DFT results

When MnSe4Y2 (space group #227) is calculated with revPBE (remark: doubtful: it includes the strain energy of another functional's geometry), the formation energy is -1.46 eV atom⁻¹.
We ran DFT (r2SCAN) on AlSb (space group P4/mmm) and found that its formation energy is 0.31 eV atom⁻¹. Experiment gives AlSb (cubic, F-43m) a formation enthalpy of -50.2 kJ/mol (298 K).
When BaSc2HfO6 (space group R32) is calculated with DFT-PBE, the formation energy is -3.17 eV atom⁻¹.
We ran rev-vdW-DF2 on Ga4P3 (space group #166) and found that its formation energy is -0.08 eV atom⁻¹.
When BCT-OZn is calculated with PBE+D3(BJ), the formation energy is -1.41 eV atom⁻¹. Measurements on OZn (P63mc) find a formation enthalpy of -348.28 kJ/mol (298.15 K).
We ran DFT (LDA) on Ba8NBi4F (space group C2/m) and found that its formation energy is -1.32 eV atom⁻¹.
When ordered Sc0.5In0.5N (space group #123) is calculated with MS2 (remark: doubtful: it includes the strain energy of another functional's geometry), the formation energy is -0.88 eV atom⁻¹.
We ran DFT (r2SCAN) on Bi4O12Ti3 (space group #12) (remark: doubtful: it includes the strain energy of another functional's geometry) and found that its formation energy is -2.29 eV atom⁻¹.